[r2SCAN with a full core hole] non-crystalline In–Ga–Zn oxide with [In]:[Ga]:[Zn] = 2:3:1, O atom (neighbours Ga at 1.87 Å (which has 4 O), Zn at 1.89 Å (4 O), In at 2.15 Å (6 O), In at 2.20 Å (6 O); 3.97 Å from the defect) at an O vacancy (charge 0; the missing O was bonded to 1 In and 2 Ga; nearest metals In at 1.3 Å, Ga at 1.8 Å, Ga at 2.4 Å, In at 3.3 Å and Zn at 3.5 Å) (remark: such values missed their lab check; a learned potential made the glass): O K-edge XAS onset shift vs. the same atom in the defect-free structure = 0.50 eV, O K-edge absorption centroid shift relative to the same atom without the defect = 0.01 eV
[r2SCAN with half a core hole] non-crystalline In–Ga–Zn oxide with [In]:[Ga]:[Zn] = 1:4:1, O atom (neighbours Ga at 1.80 Å (which has 4 O), Ga at 2.03 Å (3 O), In at 2.11 Å (5 O); 3.17 Å from the defect) at an O vacancy (charge 0; the missing O was bonded to 1 In and 3 Ga; nearest metals Ga at 1.5 Å, Ga at 2.0 Å, Ga at 2.4 Å, In at 2.5 Å and Ga at 3.2 Å) (remark: such values missed their lab check; a learned potential made the glass): O K-edge XAS onset shift vs. the same atom in the defect-free structure = -0.83 eV, O K-edge absorption centroid shift relative to the same atom without the defect = -0.14 eV
[r2SCAN with a full core hole] amorphous In-Ga oxide (In:Ga = 1:2), O atom (of a hydroxyl; neighbours Ga at 1.87 Å (which has 4 O), Ga at 1.96 Å (6 O); H at 0.976 Å; 0.98 Å from the defect) at interstitial H (charge +1; as a hydroxyl; nearest metals Ga at 2.4 Å, Ga at 2.5 Å, In at 3.0 Å, Ga at 3.2 Å and Ga at 3.3 Å) (remark: such values missed their lab check; a learned potential made the glass; includes a lasting rearrangement of the glass): O K-edge XAS onset shift vs. the same atom in the defect-free structure = 2.22 eV, O K-edge absorption centroid shift relative to the same atom without the defect = 0.92 eV
[r2SCAN with a full core hole] underdense amorphous InGaZnO₄ of density 4.75 g/cm³, O atom (of a hydroxyl; neighbours Ga at 1.87 Å (which has 4 O), In at 2.21 Å (6 O); H at 0.964 Å; 0.96 Å from the defect) at interstitial H (charge +1; as a hydroxyl; nearest metals Ga at 2.4 Å, In at 2.7 Å, Ga at 3.3 Å, Zn at 3.5 Å and Ga at 3.7 Å) (remark: such values missed their lab check; a learned potential made the glass): O K-edge XAS onset shift vs. the same atom in the defect-free structure = 1.90 eV, O K-edge absorption centroid shift relative to the same atom without the defect = 0.88 eV
[LAK with a full core hole on r2SCAN geometries] amorphous gallium-zinc oxide (1:1 Ga:Zn), O atom (neighbours Ga at 1.86 Å (which has 4 O), Ga at 1.93 Å (4 O), Ga at 1.97 Å (4 O); 1.86 Å from the defect) at an O vacancy (charge +2; the missing O was bonded to 2 Ga and 1 Zn; nearest metals Ga at 2.0 Å, Ga at 2.4 Å, Zn at 2.7 Å, Ga at 3.5 Å and Ga at 3.7 Å) (remark: such values missed their lab check; a learned potential made the glass): O K-edge XAS onset shift vs. the same atom in the defect-free structure = -0.58 eV, O K-edge absorption centroid shift relative to the same atom without the defect = -0.04 eV
[r2SCAN with half a core hole] amorphous gallium-zinc oxide (1:5 Ga:Zn), O atom (of a hydroxyl; neighbours Zn at 1.99 Å (which has 4 O), Zn at 2.09 Å (4 O), Zn at 2.10 Å (4 O); H at 0.968 Å; 0.97 Å from the defect) at interstitial H (charge +1; as a hydroxyl; nearest metals Zn at 2.4 Å, Zn at 2.6 Å, Zn at 2.6 Å, Zn at 3.0 Å and Ga at 3.0 Å) (remark: such values missed their lab check; a learned potential made the glass): O K-edge XAS onset shift vs. the same atom in the defect-free structure = 2.57 eV, O K-edge absorption centroid shift relative to the same atom without the defect = 1.21 eV
[r2SCAN with half a core hole] amorphous In-Ga-Zn oxide (In:Ga:Zn = 2:1:1), O atom (of those within 4 Å) whose 1s level changes most at an O vacancy (charge +2) (remark: such values missed their lab check; a learned potential made the glass; some sites aren't minima in HSE06; some sites include a lasting rearrangement of the glass): avg. O K-edge XAS ΔE_onset (34 sites, ref. same atom without defect) = -0.15 eV, shift in the O K-edge onset energy relative to the same atom in the defect-free structure, lowest value among 34 sites = -1.34 eV, ΔE_onset (O K-edge XAS, same atom with defect minus without, max over 34 sites) = 0.58 eV, 1σ dispersion of the change in onset position of the oxygen K absorption edge over 34 sites = 0.45 eV, mean shift of the O K-edge absorption onset for the 4 sites coordinated by 2 In and 1 Ga, relative to the same atom in the defect-free structure = -0.20 eV, mean change in the O K-edge absorption threshold of each atom on introducing the defect, over the 4 O atoms bonded to 2 In, 1 Ga and 1 Zn = -0.08 eV
[LAK with a full core hole on r2SCAN geometries] amorphous indium-zinc oxide (5:1 In:Zn), O atom (neighbours In at 2.17 Å (which has 6 O), In at 2.19 Å (5 O), In at 2.25 Å (5 O), In at 2.41 Å (6 O); 1.79 Å from the defect) at an O vacancy (charge +2; the missing O was bonded to 4 In; nearest metals In at 2.1 Å, In at 2.2 Å, In at 2.3 Å, In at 2.3 Å and In at 3.4 Å) (remark: such values missed their lab check; a learned potential made the glass; includes a lasting rearrangement of the glass): O K-edge XAS onset shift vs. the same atom in the defect-free structure = 0.18 eV, O K-edge absorption centroid shift relative to the same atom without the defect = -0.54 eV
[r2SCAN with half a core hole] amorphous In-Ga-Zn oxide (In:Ga:Zn = 1:1:4), O atom (neighbours Ga at 1.87 Å (which has 4 O), Zn at 1.94 Å (4 O), In at 2.13 Å (5 O); 2.86 Å from the defect) at an O vacancy (charge +2; the missing O was bonded to 1 In and 2 Zn; nearest metals Zn at 1.9 Å, Zn at 2.2 Å, Zn at 2.6 Å, In at 3.0 Å and In at 3.4 Å) (remark: such values missed their lab check; a learned potential made the glass): O K-edge XAS onset shift vs. the same atom in the defect-free structure = -0.46 eV, O K-edge absorption centroid shift relative to the same atom without the defect = -0.02 eV
[r2SCAN with half a core hole] amorphous indium-zinc oxide (2:1 In:Zn), O atom (of a hydroxyl; neighbours In at 2.21 Å (which has 5 O), In at 2.25 Å (6 O), In at 2.45 Å (6 O); H at 0.975 Å; 0.98 Å from the defect) at interstitial H (charge +1; as a hydroxyl; nearest metals In at 2.6 Å, In at 2.6 Å, In at 2.6 Å, In at 2.7 Å and Zn at 2.8 Å) (remark: such values missed their lab check; a learned potential made the glass; includes a lasting rearrangement of the glass): O K-edge XAS onset shift vs. the same atom in the defect-free structure = 2.04 eV, O K-edge absorption centroid shift relative to the same atom without the defect = 1.27 eV
[r2SCAN with half a core hole] amorphous gallium-zinc oxide (2:1 Ga:Zn), O atom (of a hydroxyl; neighbours Zn at 2.03 Å (which has 4 O), Ga at 2.09 Å (5 O), Zn at 2.09 Å (4 O); H at 0.973 Å; 0.97 Å from the defect) at interstitial H (charge +1; as a hydroxyl; nearest metals Ga at 2.3 Å, Zn at 2.5 Å, Zn at 2.5 Å, Ga at 2.9 Å and Ga at 3.1 Å) (remark: such values missed their lab check; a learned potential made the glass): O K-edge XAS onset shift vs. the same atom in the defect-free structure = 2.12 eV, O K-edge absorption centroid shift relative to the same atom without the defect = 1.02 eV
[r2SCAN with a full core hole] non-crystalline In–Ga–Zn oxide with [In]:[Ga]:[Zn] = 3:2:1, O atom (neighbours Ga at 1.93 Å (which has 4 O), In at 2.18 Å (6 O), In at 2.26 Å (4 O), In at 2.27 Å (6 O); 2.56 Å from the defect) at an O vacancy (charge 0; the missing O was bonded to 2 In and 1 Ga; nearest metals In at 1.5 Å, In at 1.8 Å, Ga at 2.2 Å, In at 3.6 Å and Ga at 3.7 Å) (remark: such values missed their lab check; a learned potential made the glass; the structure isn't a minimum in HSE06): O K-edge XAS onset shift vs. the same atom in the defect-free structure = -0.61 eV, O K-edge absorption centroid shift relative to the same atom without the defect = -0.11 eV
[r2SCAN with half a core hole] amorphous gallium-zinc oxide (5:1 Ga:Zn), O atom (neighbours Ga at 1.81 Å (which has 4 O), Ga at 1.89 Å (5 O), Ga at 2.03 Å (5 O); 2.26 Å from the defect) at an O vacancy (charge +2; the missing O was bonded to 3 Ga; nearest metals Ga at 2.2 Å, Ga at 2.5 Å, Ga at 2.6 Å, Ga at 3.1 Å and Zn at 3.1 Å) (remark: such values missed their lab check; a learned potential made the glass): O K-edge XAS onset shift vs. the same atom in the defect-free structure = -0.24 eV, O K-edge absorption centroid shift relative to the same atom without the defect = 0.18 eV